- amorphous In-Zn oxide (In:Zn = 5:1), H atom (neighbours In at 1.80 Å (which has 4 O); nearest O at 2.40 and 2.69 Å; H at 1.46 Å) at two interstitial H from a split H2 (charge 0; as one H on metal and a hydroxyl; the metals nearest to either H are In at 1.8 Å, Zn at 2.3 Å, In at 2.6 Å, In at 2.8 Å and In at 3.2 Å): HSE06 on r2SCAN geometries (remark: such values missed their lab check, which had only other elements; a learned potential made the glass) quadrupole coupling C_Q of ²H 0.043 MHz, field-gradient asymmetry η 0.44
- amorphous In-Ga-Zn-O (In:Ga:Zn = 3:2:1), O atom (bonded to 1 In and 2 Ga; 3.36 Å from the defect) at an O vacancy (charge +2; the missing O was bonded to 1 In and 2 Ga; nearest metals In at 2.3 Å, Ga at 2.3 Å, Ga at 2.4 Å, In at 2.9 Å and In at 3.4 Å): HSE06 on r2SCAN geometries (remark: such values missed their lab check; a learned potential made the glass; includes a lasting rearrangement of the glass) quadrupole coupling C_Q of ¹⁷O 5.76 MHz
- reaction Mo((CH3)3CN)2(N(CH3)2)2* → Mo(CH3C(CH2)(CH3)N)((CH3)3CN)(N(CH3)2)2* + H* on Mo(110) precovered with 14.3 Al per nm², 1.75 nm² cell: harmonic transition-state theory on r2SCAN+rVV10//rev-vdW-DF2 (remark: the same calculation in rev-vdW-DF2 missed its lab check on clean surfaces' barriers; may be too fast, as any rise to the separated fragments isn't counted) log10 of the forward rate constant in s⁻¹ (200 °C) 1.5, log10 of the forward rate constant in s⁻¹ (300 °C) 3.4, log10 of the forward rate constant in s⁻¹ (400 °C) 4.7, log10 of the reaction probability per collision from the gas (300 °C) 0.0
- Si0.5Ge0.5(100)-(2×1) with the dangling bond of every dimer atom saturated by one Cl, Cl atom (in Cl2MoO2; bonded to Mo; one of 2 alike) of reacted MoO2Cl2 (turned into Cl3MoO2 (with Cl from the slab, on Si)), coverage 0.82 per nm²: r2SCAN ΔSCF on r2SCAN+rVV10 geometries (remark: its lab check passed, but had no case like this; one random arrangement of the alloy; other products may be lower; less sure, as electrons probably drifted into a level that the hole pulls down) core-level Cl 2p3/2 binding energy (from the vacuum level of the adsorbate-free surface, calibrated to one measured line) 203.78 eV
- molybdenum disilicide (I4/mmm), self-supporting film (orientation (101), thickness 1.19 nm), 12 atomic layers, both faces Si-terminated and cut 0.99 Å above the next Mo layer, with 7.4 H atoms/nm² adsorbed in an ordered layer on the top face: PBEsol on rescaled r2SCAN geometries (remark: this method missed its lab check on elements' work functions) work function (mean of the top and bottom faces) 4.71 eV
- reaction Sc(N(CH3)2)3(g) + 6 [AlH(CH3)2]2(g) → Al3Sc(s) + 9 Al(CH3)3(g) + 3 HCN(g) + 9 H2(g): CCSD(T) with measured sublimation enthalpies and rev-vdW-DF2's formation energy of the solid reaction enthalpy at 298 K 7.08 eV
- beta-gallium(III) oxide (C2/m), fluorine-beryllium pair (F_O–Be_Ga), charge +1, spin 1/2, on the Ga site with 4 O at a mean 1.84 Å and the O site with 3 Ga at a mean 1.91 Å, about C1 symmetry, nucleus: Ga with 4 O at 1.83 to 1.87 Å, 3.25 Å from the atom with the most spin: PBEsol on HSE06 geometries (remark: the isotropic part lacks core polarization) isotropic ⁶⁹Ga hyperfine coupling a -27.8 MHz, axial ⁶⁹Ga hyperfine coupling b (A∥ = a + 2b) 0.83 MHz
- theta-Al2O3 (C2/m), N on O's site next to N on O's site, in its lowest form at each charge: DD-r2SCAN (remark: its two charges lie on unlike sites or axes; not checked against measurements) transition level above valence band (+2/0) 2.59 eV, pressure coefficient of the transition level's height above the valence band (+2/0) -9 meV/GPa, pressure coefficient of the transition level's depth below the conduction band (+2/0) 54 meV/GPa
- trinickel silicide (Pm-3m), tin-on-silicon substitution (Sn_Si): r2SCAN Bader charge of Sn 0.65 e, magnetic moment of Sn 0.01 μB, relaxation volume 8.8 Å³, shortest Sn-Ni distance 2.54 Å
- gas-phase reaction LaCp2(OEt) → LaCp2 + OEt: a collision-limit estimate on CCSD(T)//PBE0-D3(BJ) (remark: not checked against measurements; a large T1 diagnostic) log10 of an upper bound on the high-pressure rate constant in s⁻¹ (200 °C) -33.5, log10 of an upper bound on the high-pressure rate constant in s⁻¹ (300 °C) -24.2, log10 of an upper bound on the high-pressure rate constant in s⁻¹ (400 °C) -17.7
- zincblende aluminum arsenide, interstitial hydrogen atom (H_i), net spin 0 μB at charge +1 and 1 μB at charge 0: DD-r2SCAN (remark: one charge is never the lowest (negative U); such values missed their lab check) vertical emission energy if radiative (electron capture at charge +1) 0.21 eV, vertical photoionization energy (hole release from charge +1) 2.14 eV
- Si-substituted InSb (F-43m, 3.12% Si occupancy on the In site, 4.5×10²⁰ cm⁻³), periodic array of neutral dopants, at the undoped r2SCAN+rVV10 lattice, no spin-orbit coupling: HSE06 on r2SCAN geometries (remark: not checked against measurements; the Fermi level is uncertain; the sampled k-points may miss some valleys) Fermi level above the conduction band edge 1.049 eV